{"compound": "Y4Ge3", "space_group": "I-43d", "system": "(310) surface", "method": "DFT (r2SCAN)", "surface energy [J/m2]": 1.3}